Computed values

Compound  Symmetry  Theory  Result
Sn2Au7Cs4  R-3m, #166  anisotropic Eliashberg theory in r2SCAN  Tc (anisotropic Eliashberg, r2SCAN) 0.4 K
Ti2BiAgO6  R3, #146  hybrid DFT (HSE06)  calculated E_gap 3.8 eV